Computed values

NbRhNi2 (#123) by r2SCAN → c13 174.7 GPa, c33 348.4 GPa, c44 142.9 GPa, isotropic Poisson ratio (VRH) 0.292, polycrystalline P-wave velocity 6.286 km/s, S-wave velocity of the polycrystalline material 3.408 km/s
MnPt3Ni4 (#123) by LDA (remark: not the ground state; doubtful: the cell isn't fully relaxed) → c13 132.4 GPa, c33 256.2 GPa, c44 149.2 GPa, largest single-site spin moment (m_max) 0.973 μB, magnetocrystalline anisotropy energy (MAE, easy axis positive) 0.102 meV atom⁻¹, K_MCA (> 0 for an easy axis) 1.353 MJ/m³